Calculations on a (100) slab of β-IrTi in No. 221 (terminated by half a layer of Ti, with Ir beneath) with r²SCAN yield a displacement of surface titanium atoms away from the middle of the slab of -0.22 Å.
Calculations on a (11-2) slab of monoclinic Bi₂SbTe₃Y₆ in No. 12 (Bi2SbTe3Y6-terminated, with Bi2SbTe3Y6 beneath) with r2SCAN+rVV10 yield a WF of 3.2 eV.
Calculations on a (11-1) slab of monoclinic Cu₂GaInSe₂Te₂ in No. 5 (Cu-terminated, with Te beneath, from the bulk band edges) with r2SCAN+rVV10 yield an EA of 4.5 eV.
With r2SCAN with HSE06 band edges, we obtain for substitutional Cu on the Be site in orthorhombic BeSeO₃·H₂O in No. 19 (in the growth environment that most promotes this defect) a midgap formation energy of 0.88 eV.
Calculations on a (011) slab of triclinic MnSeO₄·5H₂O in No. 2 (terminated by O (out of OH), with half a layer of H, H (out of OH) and H beneath) with r2SCAN+U+rVV10 yield a displacement of surface oxygen atoms away from the middle of the slab of -0.14 Å.
Calculations on a vacancy on the Si sublattice in orthorhombic CsS₄SiSm in No. 19 with r2SCAN+rVV10 with HSE06 band edges yield a ZPL energy for hole capture by the -2 charge state of 2.01 eV, an E_rel (h⁺ capture at q = -2) of 0.57 eV, an average phonon energy for hole capture in charge state -2 of 23 meV, a lower limit of the Huang-Rhys parameter for hole capture at q = -2 of 24.5, a classical energy barrier for hole capture by multiphonon emission at charge -2 of 0.92 eV and a free-to-bound emission peak (radiative hole capture, initial q = -2) of 1.44 eV.
With HSE06, we obtain for the Mg–Mg complex (Mg_Hf–Mg_Hf) in monoclinic hafnium dioxide in No. 14 (remark: Mg_Hf–Mg_Hf(-4) may not be converged) a defect magnetic moment μ in the q = -4 state of 0 μ_B.
With r2SCAN with HSE06 band edges, we obtain for substitutional N on the O site in rhombohedral silver orthoborate in No. 167 a ZPL energy for hole capture by the -1 charge state of 1.55 eV, an E_rel (h⁺ capture at q = -1) of 0.45 eV, an average phonon energy for hole capture in charge state -1 of 44 meV, a classical energy barrier for hole capture by multiphonon emission at charge -1 of 0.66 eV, a free-to-bound emission peak (radiative hole capture, initial q = -1) of 1.09 eV and a 300 K emission peak width (FWHM) for capture of a VBM hole by the -1 charge state of 0.40 eV.
Calculations on the (001) surface of Ca3InN3 in Cmcm (ending in Ca3InN3 over Ca3InN3) with r²SCAN yield a specific surface energy of 0.7 J/m².
Calculations on a vacancy on the Ba sublattice in trigonal BaMgO₈Si₂Sr₂ in No. 164 with r2SCAN with HSE06 band edges (remark: further charges may be stable) yield a (2-/-) defect level above the top of the valence band of 1.71 eV and a (2-/-) defect level below the bottom of the conduction band of 4.95 eV.
Calculations on a (100) slab of tetragonal AgCu₂S₄Ta in No. 111 (terminated by half a layer of Cu, with 2 S beneath, from the bulk band edges) with r²SCAN yield an EA of 2.8 eV.
With r2SCAN with HSE06 band edges, we obtain for a vacancy on the Sc sublattice in zircon-type scandium orthophosphate a no. of unpaired e⁻ (charge -2) of 1 and a no. of unpaired e⁻ (charge -3) of 0.00.
With HSE06, we obtain for a (001) slab of orthorhombic AsBePSn in No. 24 (terminated by half a layer of As, with BeSn beneath, from the bulk band edges) an ionisation energy of 5.4 eV.
Calculations on substitutional P on the O site in monoclinic zirconium oxide (4e site, x = 0.43, y = 0.17, z = 0.66, in the growth limit that most favours the defect) with r2SCAN with HSE06 band edges (remark: further charges may be stable) yield a defect formation energy of the +3 charge state for E_F at the valence band edge of -5.19 eV, a defect formation energy of the +2 charge state for E_F at the valence band edge of -2.01 eV, a defect formation energy of the +1 charge state for E_F at the valence band edge of 0.59 eV, a defect formation energy of the 0 charge state for E_F at the valence band edge of 4.18 eV and a defect formation energy of the -1 charge state for E_F at the valence band edge of 7.35 eV.
With HSE06, we obtain for Lu(OH)2Cl in Pnma a calculated band gap of the monolayer of 5.73 eV.
Calculations on a randomly mixed alloy of Nb₅Se₂Te₂ in No. 87 with r²SCAN yield an enthalpy of formation of -0.6 eV atom⁻¹.
Calculations on a (100) slab of CsCl-type HgLi in No. 221 (Hg-terminated, with Li beneath) with r²SCAN yield a WF of 4.0 eV.
With r2SCAN with HSE06 band edges, we obtain for substitutional N on the Se site in rhombohedral Ga₄HgP₄Se in No. 160 an acceptor ionization energy (-/0) of 0.05 eV and a (-/0) defect level below the bottom of the conduction band of 1.58 eV.
Calculations on substitutional F on the Se site in rhombohedral CdGaSbSe in No. 160 with r2SCAN+rVV10 with HSE06 band edges yield a (-/+) defect level above the top of the valence band of 0.66 eV and a (-/+) defect level below the bottom of the conduction band of 0.31 eV.
Calculations on O vacancy in La2Ti2O5S2 in I4/mmm (site 8g at 0 0.5 0.09) with r2SCAN with HSE06 band edges (remark: further charges may be stable; By its imaginary polar vibration the perfect crystal would distort at 0 K, and these numbers are for the undistorted form) yield a ZPL energy for hole capture by the +1 charge state of 1.83 eV, an E_rel (h⁺ capture at q = +1) of 0.63 eV, an average phonon energy for hole capture in charge state +1 of 73 meV, a lower limit of the Huang-Rhys parameter for hole capture at q = +1 of 8.7, a classical energy barrier for hole capture by multiphonon emission at charge +1 of 0.57 eV and a free-to-bound emission peak (radiative hole capture, initial q = +1) of 1.20 eV.
Calculations on a native Tm interstitial in rhombohedral O₂RbTm in No. 166 with r2SCAN with HSE06 band edges (remark: further charges may be stable; 4f levels left out) yield a (+/3+) defect level above the top of the valence band of 3.60 eV and a (+/3+) defect level below the bottom of the conduction band of 1.55 eV.
With r2SCAN+rVV10, we obtain for a dilute Mn solute in 1T-HfTe2 in P-3m1 (remark: it replaces Hf; with a chemical potential of -2.89 eV for the replaced atom) a solution energy E_sol (elemental solute reference) of -0.77 eV.
With r2SCAN+rVV10, we obtain for a (0001) slab of rhombohedral As₂Ge₃Te₆ in No. 166 (Te-terminated, with As beneath, from the bulk band edges) an EA of 4.2 eV.
Calculations on substitutional Cr on the Si site in rhombohedral barium silicofluoride in No. 166 with r2SCAN with HSE06 band edges (remark: Its formation energy is below zero at every Fermi level, so either the crystal takes up this defect in bulk, or a competing phase that would limit it isn't listed) yield a PL band width W(300 K) for electron capture by the 0 state of 0.77 eV.